harmonic transition-state theory on rev-vdW-DF2 predicts that the reaction Ir(EtCp)(cod)* → Ir(cyclo[C(CHCH3)CHCHCHCH])(cod)* + H* on Ir(211) precovered with 7.7 O per nm² (1.82 nm² cell, cod: 1,5-cyclooctadiene) (remark: this method missed its lab check on clean surfaces' barriers; any barrier to entering the layer is left out; may be too fast, as any rise to the separated fragments isn't counted) has a log10(sr) at 300 °C, with sr the reactive sticking coefficient without blocking by the layer of 0.0.
harmonic transition-state theory on rev-vdW-DF2 gives the dissociation of adsorbed O2 into 2 O adatoms on Rh(211) with CH2CHCH2 preadsorbed at 2.8 nm⁻² (periodic surface cell of 1.07 square nanometres) (remark: this method missed its lab check on clean surfaces' barriers; any barrier to entering the layer is left out) a log10(sr) at 300 °C, with sr the reactive sticking coefficient without blocking by the layer of 0.0.
harmonic transition-state theory on rev-vdW-DF2 predicts that bond scission in HCOOH* to give HCO* and OH* on Mo(110) with a pre-existing (CH3)3CN adlayer of density 1.7 nm⁻² (periodic surface cell of 1.75 square nanometres) (remark: this method missed its lab check on clean surfaces' barriers; any barrier to entering the layer is left out) has a log10(sr) at 300 °C, with sr the reactive sticking coefficient without blocking by the layer of 0.0.
harmonic transition-state theory on optB88-vdW//rev-vdW-DF2 predicts that the transfer of one hydrogen atom from SiH2I2* to the surface, leaving SiHI2*, on Cl-modified NiSi(111) (Ni/Si-terminated, 6.9 preadsorbed Cl/nm²) (periodic surface cell of 1.16 square nanometres) (remark: the same calculation in rev-vdW-DF2 missed its lab check on clean surfaces' barriers) has a log10(sr) at 300 °C, with sr the reactive sticking coefficient without blocking by the layer of -7.6.
harmonic transition-state theory on optB88-vdW//rev-vdW-DF2 gives cleavage of one Al–N(CH3)2 bond in adsorbed Al(N(CH3)2)3 to give Al(N(CH3)2)2* + N(CH3)2* on the Al-terminated RuAl(100) slab precovered by 5.0 Cl atoms per nm² (periodic surface cell of 1.61 square nanometres) (remark: the same calculation in rev-vdW-DF2 missed its lab check on clean surfaces' barriers; the layer rearranges into a higher form than its reference, and a lower one may exist; any barrier to entering the layer is left out; may be too fast, as any rise to the separated fragments isn't counted) a log10(sr) at 300 °C, with sr the reactive sticking coefficient without blocking by the layer of 0.0.
harmonic transition-state theory on RPBE//rev-vdW-DF2 predicts that the reaction Ru(cymene)(chd)* → Ru(cymene)* + chd* on Ru(0001) precovered with 5.7 CO per nm² (1.59 nm² cell, chd: 1,3-cyclohexadiene, cymene: p-cymene) (remark: the barrier may be too high, as the path starts above the reactants' lowest state; the path may rise further; any barrier to entering the layer is left out; only an estimate, as no saddle converged; may be too fast, as any rise to the separated fragments isn't counted) has a log10(sr) at 300 °C, with sr the reactive sticking coefficient without blocking by the layer of -37.5.
harmonic transition-state theory on optB88-vdW//rev-vdW-DF2 gives the surface reaction SiH2I2_ad → SiH2I_ad + I_ad on Si-terminated WSi2(112) (tetragonal phase) in the presence of 6.4 coadsorbed Br per nm² (periodic surface cell of 1.24 square nanometres) (remark: the same calculation in rev-vdW-DF2 missed its lab check on clean surfaces' barriers; the layer has a lower arrangement that the search missed; the surface itself rearranges; the layer rearranges into a higher form than its reference, and a lower one may exist) a log10(sr) at 300 °C, with sr the reactive sticking coefficient without blocking by the layer of -16.6.
harmonic transition-state theory on rev-vdW-DF2 gives the dissociation of adsorbed SiCl4 into adsorbed SiCl3 and Cl on the F-covered, Si-terminated Mo3Si(110) surface (14.8 F nm⁻²) (periodic surface cell of 1.35 square nanometres) (remark: this method missed its lab check on clean surfaces' barriers; the layer has a lower arrangement that the search missed; the barrier may be too high, as the path starts above the reactants' lowest state; the surface itself rearranges; the layer rearranges into a higher form than its reference, and a lower one may exist; may include a further rebuilding of the surface; no saddle was found on the path) a log10(sr) at 300 °C, with sr the reactive sticking coefficient without blocking by the layer of -20.0.